Computed values

H2SO5-induced oxidation in water of the Si–Ge linkage in a SiH2(GeH3)–GeH3 cluster representing SiGe, microsolvated by 3 additional waters, 1 M etchant with its components preassociated, oxidation in a single step by LC-ωPBE-D3(BJ)/SMD//B3LYP-D4 (remark: this method missed its lab check; ωB97M-V's barriers for Ge and SiGe are far above those from measured etch rates) => overall free-energy barrier ΔG‡ (25 °C, largest climb from the reactants or any earlier minimum) 154.2 kJ mol⁻¹, log₁₀(k_TST/s⁻¹) per bond (25 °C, [preassociated etchant] = 1 M) -14.2
antipolar orthorhombic (Pbca) ZrO2 doped with 6.25 cat.% Cd, charge-compensated by oxygen vacancies on 3.12% of the O sites, cell and ions relaxed to zero stress, single Zr30Cd2O62 SQS cell by DFT (PBEsol) (remark: not checked against measurements) => shortest cell edge in the pseudocubic setting 5.017 Å, intermediate pseudocubic lattice constant 5.108 Å, max(apc, bpc, cpc) 5.257 Å
IGZO (P2/m), Zn monovacancy adjacent to a Sn dopant on an In site (V_Zn–Sn_In), Ga and Zn ordered in rows, charge 0, spin 1/2, on the In site with 6 O at a mean 2.19 Å, about C1 symmetry, nucleus: O with 2 Ga at 1.87 to 2.17 Å and 2 Zn at 2.00 to 2.02 Å, 2.53 Å from the atom with the most spin by r2SCAN on HSE06 geometries (remark: this charge is never the stable one; in a test radical the isotropic part was over 25% off the all-electron value) => ¹⁷O hyperfine coupling (Axx + Ayy + Azz)/3 -13.8 MHz, anisotropic ¹⁷O hyperfine coupling constant b (A∥ = a + 2b) -16.6 MHz
a-Ta2O5 (4.7 OH/nm²), reaction O-H* + Hf(OiPr)4 → O-Hf(OiPr)3* + iPrOH (Hf(OiPr)4 = tetraisopropoxohafnium), 1.27 nm² supercell by HSE06-D3(BJ)//r2SCAN+rVV10 (remark: not checked against measurements; one patch of a glass that a learned potential made; the path is probably at a poor site; the slab has a lower form) => ΔE, separated reactants → adsorbed products -2.31 eV, E(separated products) − E(separated reactants) -1.68 eV, ΔE_rxn (separated reactants → separated products, surface annealed) -2.32 eV, ΔE_des (gaseous product) 0.63 eV